First-principles data

monoclinic gallium sesquioxide, chromium on the gallium site (Cr_Ga), most stable configuration of each charge state by DD-r2SCAN (remark: the supercell may bias an open shell's anisotropy; not checked against measurements) -> sensitivity of the defect formation energy to biaxial tensile strain in the (001) plane, charge state +2, electron chemical potential at the VBM 6 meV/%, linear coefficient of E_f(ε) for uniaxial stress in the [100] direction, ε > 0 in tension, charge state +2, ε_F at the VBM 1 meV/%
β-trisilicon tetranitride, phosphorus–oxygen defect pair (P_Si–O_i), most stable configuration of each charge state by HSE06 (remark: the supercell may bias an open shell's anisotropy; not checked against measurements) -> formation energy sensitivity to equibiaxial tensile strain in the (001) plane for the defect with charge 0, ∂E_form/∂ε -225 meV/%, strain sensitivity of the defect formation energy under [100] uniaxial tensile stress, signed minimum over orientations (q = 0) -90 meV/%, strain derivative of the defect formation energy for uniaxial stress along [100] (tensile strain positive), charge state 0, maximum over defect orientations -43 meV/%
alpha-quartz silicon(IV) oxide (No. 154), fluorine–vacancy defect pair (F_O–V_Si), most stable configuration of each charge state by r2SCAN (remark: the supercell may bias an open shell's anisotropy; not checked against measurements) -> formation energy sensitivity to equibiaxial tensile strain in the (001) plane for the defect with charge 0, ∂E_form/∂ε -56 meV/%, strain sensitivity of the defect formation energy under [100] uniaxial tensile stress, signed minimum over orientations (q = 0) -42 meV/%, strain derivative of the defect formation energy for uniaxial stress along [100] (tensile strain positive), charge state 0, maximum over defect orientations 4 meV/%
quartz-type germanium(IV) oxide, boron on the germanium site (B_Ge), most stable configuration of each charge state by r2SCAN (remark: the supercell may bias an open shell's anisotropy; not checked against measurements) -> formation energy sensitivity to equibiaxial tensile strain in the (001) plane for the defect with charge 0, ∂E_form/∂ε 28 meV/%, strain sensitivity of the defect formation energy under [100] uniaxial tensile stress, signed minimum over orientations (q = 0) -1 meV/%, strain derivative of the defect formation energy for uniaxial stress along [100] (tensile strain positive), charge state 0, maximum over defect orientations 24 meV/%
monoclinic hafnium(IV) oxide, tungsten on the hafnium site (W_Hf), most stable configuration of each charge state by HSE06 (remark: the supercell may bias an open shell's anisotropy; not checked against measurements) -> sensitivity of the defect formation energy to biaxial tensile strain in the (001) plane, charge state +1, electron chemical potential at the VBM 121 meV/%, linear coefficient of E_f(ε) for uniaxial stress in the [100] direction, ε > 0 in tension, charge state +1, ε_F at the VBM 65 meV/%
α-aluminum(III) oxide (No. 167), magnesium–hydrogen defect pair (Mg_Al–H_i), most stable configuration of each charge state by HSE06 (remark: the supercell may bias an open shell's anisotropy; not checked against measurements) -> sensitivity of the defect formation energy to biaxial tensile strain in the (001) plane, charge state +2, electron chemical potential at the VBM -100 meV/%, rate of change of the formation energy with uniaxial-stress tensile strain along [100], q = +2, Fermi energy at the valence band edge, lowest value over orientations -49 meV/%, maximum strain derivative of the defect formation energy over orientations, uniaxial tension along [100], charge state +2, Fermi level at the VBM -26 meV/%
monoclinic zirconium(IV) oxide (No. 14), germanium on the zirconium site (Ge_Zr), most stable configuration of each charge state by r2SCAN (remark: the supercell may bias an open shell's anisotropy; not checked against measurements) -> sensitivity of the defect formation energy to biaxial tensile strain in the (001) plane, charge state +1, electron chemical potential at the VBM 186 meV/%, linear coefficient of E_f(ε) for uniaxial stress in the [100] direction, ε > 0 in tension, charge state +1, ε_F at the VBM 74 meV/%
c-diindium trioxide, fluorine–magnesium defect pair (F_O–Mg_In), most stable configuration of each charge state by DD-r2SCAN (remark: the supercell may bias an open shell's anisotropy; not checked against measurements) -> lowest (most negative or least positive) strain derivative of the formation energy among defect orientations, (001) biaxial tension, charge state +1, Fermi level at the valence band maximum 3 meV/%, biaxial strain coefficient of the defect formation energy ((001) plane, tensile positive), highest value over all orientations, charge state +1, Fermi energy at the valence-band edge 39 meV/%, rate of change of the formation energy with uniaxial-stress tensile strain along [110], q = +1, Fermi energy at the valence band edge, lowest value over orientations -2 meV/%, maximum strain derivative of the defect formation energy over orientations, uniaxial tension along [110], charge state +1, Fermi level at the VBM 16 meV/%
rutile SnO2 (P42/mnm), Mn on Sn's site, in its lowest form at each charge by r2SCAN (remark: the supercell may bias an open shell's anisotropy; not checked against measurements) -> sensitivity of the defect formation energy to biaxial tensile strain in the (001) plane, charge state +1, electron chemical potential at the VBM 107 meV/%, linear coefficient of E_f(ε) for uniaxial stress in the [100] direction, ε > 0 in tension, charge state +1, ε_F at the VBM 22 meV/%
C-type scandium sesquioxide, aluminum on the scandium site (Al_Sc), most stable configuration of each charge state by r2SCAN (remark: the supercell may bias an open shell's anisotropy; not checked against measurements) -> lowest (most negative or least positive) strain derivative of the formation energy among defect orientations, (001) biaxial tension, charge state -1, Fermi level at the valence band maximum 66 meV/%, biaxial strain coefficient of the defect formation energy ((001) plane, tensile positive), highest value over all orientations, charge state -1, Fermi energy at the valence-band edge 70 meV/%, rate of change of the formation energy with uniaxial-stress tensile strain along [110], q = -1, Fermi energy at the valence band edge, lowest value over orientations 11 meV/%, maximum strain derivative of the defect formation energy over orientations, uniaxial tension along [110], charge state -1, Fermi level at the VBM 41 meV/%
magnesium monoxide (MgO) (No. 225), fluorine–vacancy defect pair (F_O–V_Mg), most stable configuration of each charge state by DD-r2SCAN (remark: the supercell may bias an open shell's anisotropy; not checked against measurements) -> lowest (most negative or least positive) strain derivative of the formation energy among defect orientations, (001) biaxial tension, charge state +1, Fermi level at the valence band maximum -76 meV/%, biaxial strain coefficient of the defect formation energy ((001) plane, tensile positive), highest value over all orientations, charge state +1, Fermi energy at the valence-band edge -33 meV/%, rate of change of the formation energy with uniaxial-stress tensile strain along [110], q = +1, Fermi energy at the valence band edge, lowest value over orientations -35 meV/%, maximum strain derivative of the defect formation energy over orientations, uniaxial tension along [110], charge state +1, Fermi level at the VBM -15 meV/%
hexagonal La2O3 (P-3m1), F on O's site next to a vacancy of La, in its lowest form at each charge by HSE06 (remark: not checked against measurements) -> sensitivity of the defect formation energy to biaxial tensile strain in the (001) plane, charge state -4, electron chemical potential at the VBM -234 meV/%, rate of change of the formation energy with uniaxial-stress tensile strain along [100], q = -4, Fermi energy at the valence band edge, lowest value over orientations -46 meV/%, maximum strain derivative of the defect formation energy over orientations, uniaxial tension along [100], charge state -4, Fermi level at the VBM -34 meV/%
indium gallium zinc oxide (InGaZnO4) (No. 10), tungsten–zinc defect pair (W_In–Zn_Ga), cation-ordered structure, lowest-energy configuration for each charge state by r2SCAN (remark: the supercell may bias an open shell's anisotropy; not checked against measurements) -> sensitivity of the defect formation energy to biaxial tensile strain in the (001) plane, charge state +1, electron chemical potential at the VBM 68 meV/%, linear coefficient of E_f(ε) for uniaxial stress in the [100] direction, ε > 0 in tension, charge state +1, ε_F at the VBM 4 meV/%
hafnium zirconate (HfZrO4) (No. 7), silver on the hafnium site (Ag_Hf), ordered alloy, ground-state structure in each charge state by HSE06 (remark: the supercell may bias an open shell's anisotropy; not checked against measurements) -> sensitivity of the defect formation energy to biaxial tensile strain in the (001) plane, charge state -2, electron chemical potential at the VBM -61 meV/%, linear coefficient of E_f(ε) for uniaxial stress in the [100] direction, ε > 0 in tension, charge state -2, ε_F at the VBM 8 meV/%